ωB97M-V//ωB97X-D3(BJ) run on gaseous SiCl2(SMe), name: dichloro(methanethiolato)silicon finished: Si 3p share of the extra electron's orbital in the relaxed anion = 37 %, Si 3s share of the extra electron's orbital in the relaxed anion = 27 %, Cl 3p share of the extra electron's orbital in the relaxed anion = 20 %, S 3p share of the extra electron's orbital in the relaxed anion = 11 %, root-mean-square radius of the extra electron's orbital in the relaxed anion = 2.0 Å
PBE0-D3(BJ)//ωB97X-D3(BJ) run on ionizing electron–molecule collision e + Ag(PH3) → PH3 + Ag⁺ + 2e in the gas phase (remark: not checked against measurements) finished: thermochemical threshold energy at 0 K = 7.85 eV
optB88-vdW//r²SCAN+rVV10 run on amorphous SiO2 with 4.1 OH per nm², reaction O-H* + RuO4 → O-RuO3(OH)* at a full inhibitor layer of octylphosphonic acid (bound by OctPO3H2 + OH* → PC8H18O3* + H2O; 4.1 per nm²), less one molecule per cell,, 1.45 nm² cell (remark: not checked against measurements; one patch of a glass that a learned potential made; the reference layer relaxed to a lower form; the slab has a lower form) finished: reaction energy (from the separated reactants to the adsorbed products) = 0.68 eV
r²SCAN on PBEsol geometries run on Ta2N (space group P-3m1), Si randomly substituted for Ta, defect-to-lattice-site ratio 3.0:100, corresponding to 5% of the tantalum positions (remark: many defects may have changed form on relaxing) finished: rough share of the projected density of states at the Fermi level (on Ta) = 93 %, rough share of the projected density of states at the Fermi level (on N) = 6 %, rough share of the projected density of states at the Fermi level (on Si) = 1 %
r²SCAN+rVV10 run on AlN(10-10), with one NH2 on each top Al and one H on each top N, reaction N-AlEt2* + H → N-AlEt(CH2CH2)* + H2 (hydrogen abstraction by a radical; following N-H* + AlEt3 → N-AlEt2* + C2H6; the grafted Al is bonded to one N and one NH2 of the surface), 0.93 nm² cell (remark: no other adsorption site was searched) finished: zero-point correction to the adsorption energy before reaction = 0.01 eV
LAK on r²SCAN geometries run on amorphous gallium zinc oxide with an atomic Ga:Zn ratio of 5:1, 60 Ga atoms, non-defective cell, melt-quench realization 1 (remark: such values missed their lab check; a learned potential made the glass) finished: mean size of the quadrupole coupling C_Q of ⁷¹Ga (over all) = 16.0 MHz, mean size of the quadrupole coupling C_Q of ⁷¹Ga (over the 29 bonded to 4 O) = 15.8 MHz, mean size of the quadrupole coupling C_Q of ⁷¹Ga (over the 31 bonded to 5 O) = 16.1 MHz
HSE06 run on O-vacancy defect near the Al2O3–4H-SiC(0001) interface, 3.1 Å into the amorphous Al2O3 from interface 2, the C face, (000-1), of 4H-SiC against Al2O3, at a site bonded to 3 Al, Fermi level at the VBM of 4H-SiC, against O2 molecules (remark: one site in one model; a lower structure may be missing; not checked against measurements) finished: formation energy (charge +2) = 2.90 eV
G0W0@r²SCAN + r²SCAN relaxation energies run on BN (space group F-43m), H incorporated on the N sublattice (HN) (remark: the host's gap may be too narrow; not converged with the cell's size; not checked against measurements) finished: transition level above valence band (+2/+1) = 3.64 eV, transition level above valence band (+1/0) = 3.74 eV, transition level above valence band (0/-2) = 4.37 eV
LAK on r²SCAN geometries run on amorphous phase of In-Ga-Zn-O with 5:1:6 cation stoichiometry, O atom (bonded to 2 In, 1 Ga and 1 Zn; 3.15 Å from the defect) at an O vacancy (charge 0; the missing O was bonded to 4 In; nearest metals In at 1.5 Å, In at 2.1 Å, In at 2.2 Å, In at 2.6 Å and Zn at 3.7 Å) (remark: such values missed their lab check; a learned potential made the glass; the sign means little, as η is near 1) finished: quadrupole coupling C_Q of ¹⁷O = -1.94 MHz
r²SCAN+rVV10 run on freestanding (011)-oriented Hf0.5Zr0.5O2 thin film 12 cation layers thick, cut from the ferroelectric orthorhombic Pca2_1 phase, polar axis [001], Hf planes alternating with Zr planes, adsorbed F⁻ (positive face) and F on O sites (negative face), each at a coverage of 1 per 37 Å² (remark: not checked against measurements) finished: mean cation Bader charge in cation layer 1 (counted from the polarization's positive face) = 2.63 e, mean cation Bader charge in cation layer 2 (counted from the polarization's positive face) = 2.65 e, mean cation Bader charge in cation layer 3 (counted from the polarization's positive face) = 2.66 e, mean cation Bader charge in cation layer 4 (counted from the polarization's positive face) = 2.67 e, mean cation Bader charge in cation layer 5 (counted from the polarization's positive face) = 2.67 e, mean cation Bader charge in cation layer 6 (counted from the polarization's positive face) = 2.67 e
rev-vdW-DF2//r²SCAN+rVV10 run on H-terminated Si(111) except at the reaction site, reaction Br* + H* → HBr(g) (recombinative desorption) at two neighbouring top atoms (Si-Br and Ge-H), 1.15 nm² surface cell (remark: not checked against measurements; a state with two lone dangling bonds may have a lower, spin-polarized form) finished: reaction energy (to the separated products) = 2.94 eV, reaction energy (to the adsorbed products, before desorption) = 2.33 eV, desorption energy of the gaseous product = 0.60 eV
PBEsol run on AuTe2Cl (space group Cmcm), r2SCAN-relaxed structure, a < c < b (remark: without dispersion, so weakly bound layers or chains may lie too far apart; its Fermi surface is small, so slight doping could change this greatly) finished: ballistic conductance per area (across the (001) plane) = 0.0510 ×10¹⁵ S/m², ballistic conductance per area (across the (100) plane) = 0.0596 ×10¹⁵ S/m², ballistic conductance per area (across the (010) plane) = 0.00735 ×10¹⁵ S/m², ballistic conductance per area (across the (110) plane) = 0.0566 ×10¹⁵ S/m², ballistic conductance per area (across the (101) plane) = 0.0618 ×10¹⁵ S/m², ballistic conductance per area (across the (011) plane) = 0.0417 ×10¹⁵ S/m²